Ge3CSi4O16 (space group C2, no. 5) by GGA-PBEsol (remark: doubtful: it includes the strain energy of another functional's geometry) -> mixing energy relative to GeSiO4 and CSiO4 in the C2221 structure 6.816 meV atom⁻¹